{"compound": "RbBe2P3O10", "space_group": "C2/c, No. 15", "method": "r²SCAN", "average Bader charge of Rb [e]": 0.92, "average Bader charge of Be [e]": 1.78, "average Bader charge of P [e]": 3.89, "average Bader charge of O [e]": -1.61}
{"compound": "TlIn2CrBr6", "space_group": "P21/c, No. 14", "method": "r²SCAN+U+rVV10", "volume per atom [Å^3/atom]": 31}
{"compound": "CaPd2Pt3", "space_group": "P6/mmm, No. 191", "method": "r²SCAN", "average Bader charge of Ca [e]": 1.50, "average Bader charge of Pd [e]": -0.16, "average Bader charge of Pt [e]": -0.39}
{"compound": "La3Pt8Zn", "space_group": "R3m, No. 160", "method": "r²SCAN", "unscreened Drude plasma frequency ħω_p [eV]": 3.15, "minimum Drude plasma frequency over polarization directions [eV]": 3.01, "lowest plasmon energy [eV]": 11.69, "absorptance averaged over the solar spectrum in the opaque limit [%]": 44, "daylight transmittance of a 10 nm film [%]": 21, "width of the energy range where the principal components of Re ε differ in sign [eV]": 0.00}
{"compound": "Y2SiTe", "space_group": "R-3m, No. 166", "method": "r²SCAN+rVV10", "E_f [eV atom⁻¹]": -1.3}
{"compound": "KMnCrCl6", "space_group": "P-31c, No. 163", "method": "r²SCAN+U+rVV10", "electron DOS effective mass [m0]": 17, "Nc at room temperature [per cm³]": 1.8e+21, "splitting between the lowest CB and the next like-spin CB [eV]": 0.00, "separation between the spin-up and spin-down conduction band minima [eV]": 1.27, "hole effective mass [m0]": 13, "hole DOS effective mass [m0]": 8.0}
{"compound": "HgFeBrF4", "space_group": "C2/m", "method": "HSE", "largest unsigned sphere-projected magnetic moment among iron sites [Bohr magnetons]": 3.93, "largest unsigned sphere-projected magnetic moment among fluorine sites [Bohr magnetons]": 0.16}
{"compound": "Y8NiSn2", "space_group": "C2/m, No. 12", "method": "r²SCAN", "average Bader charge of Y [e]": 0.94, "average Bader charge of Ni [e]": -2.78, "average Bader charge of Sn [e]": -2.38}
{"compound": "C13H10N2O4", "space_group": "P21, No. 4", "method": "r²SCAN + spin-orbit coupling", "hole-band spin splitting [meV]": 0.00, "SOC-induced conduction-band spin splitting [meV]": 0.00}
{"compound": "HoErGeBr2", "space_group": "P3m1, No. 156", "method": "r²SCAN+rVV10", "hole eff. mass (ab plane) [m0]": 0.70, "hole effective mass along c [m0]": 17}
{"compound": "La3Ni2Si2", "space_group": "Immm, No. 71", "method": "r²SCAN", "bulk modulus K [GPa]": 69}
{"compound": "ZnCo2Cl6", "space_group": "C2/c, No. 15", "method": "r²SCAN+U+rVV10", "calculated Eg^dir [eV]": 3.51}
{"compound": "Pt9SnSb2", "space_group": "P2/m, No. 10", "method": "r²SCAN", "Sb 5s orbital occupancy per atom": 1.7, "antimony 5s band centre (filled states only, Fermi level at zero) [eV]": -10.40, "Sb 5p orbital occupancy per atom": 3.0, "antimony 5p band centre (filled states only, Fermi level at zero) [eV]": -5.78}
{"compound": "Bi4Mg(P2O7)4", "space_group": "P1, No. 1", "method": "r²SCAN", "me* at 5° from the (100) plane normal [m0]": 31, "electron effective mass me* (5° off the b-axis) [m0]": 45}
{"compound": "Cs3CuF6", "space_group": "C2/m, No. 12", "method": "HSE", "calculated band gap [eV]": 4.2}
{"compound": "ZrMnPt6", "space_group": "P4/mmm", "method": "r²SCAN", "Mn-site μ_spin magnitude (incl. SOC) [Bohr magnetons]": 4.18, "total spin moment M_spin with spin–orbit coupling (SOC) [μB per formula unit]": 4.99}